DFT results

a-HfO$_2$ (6.7 OH/nm²), reaction C6H15OSi* + H2O → C6H16OSi + OH* at a full inhibitor layer of butyl(dimethylamino)dimethylsilane (bound by SiMe2(nBu)(NMe2) + H* → SiC6H15* + C2H7N; 2.5 per nm²), 1.19 nm² periodic slab model
functional: r²SCAN+rVV10
remark: this method missed its lab check on layers' densities and losses; one patch of a glass that a learned potential made; other bonds change too
reaction energy (from the separated reactants to the adsorbed products): -0.49 eV
reaction energy (from the separated reactants to the separated products): 0.69 eV
desorption energy of the gaseous product: 1.18 eV

a-SiO$_2$ (4.1 OH/nm²), reaction [C4H12NSi]* + Mo(MeCp)(CO)2(NO) → [C4H12NSi]Mo(MeCp)(CO)(NO)* + CO (Mo(MeCp)(CO)2(NO) = dicarbonyl(methylcyclopentadienyl)(nitrosyl)molybdenum) at a full inhibitor layer of bis(dimethylamino)dimethylsilane (bound by SiMe2(NMe2)2 + H* → SiC4H12N* + C2H7N; 2.1 per nm²), less one molecule per cell,, 1.45 nm² periodic slab model
functional: ωB97M-V//r²SCAN+rVV10
remark: not checked against measurements; one patch of a glass that a learned potential made; the reference layer relaxed to a lower form; the slab has a lower form
reaction energy (from the separated reactants to the adsorbed products): 0.51 eV
reaction energy (from the separated reactants to the separated products): 0.51 eV

TiN (100), bare, reaction [C6H12S]H* + RuO4 → [C6H12S]ORuO2(OH)* at a full inhibitor layer of hexanethiol (bound by HexSH → C6H13S* + ½ H2; 5.6 per nm²), 1.78 nm² periodic slab model
functional: optB88-vdW//r²SCAN+rVV10
remark: not checked against measurements
reaction energy (from the separated reactants to the adsorbed products): -1.19 eV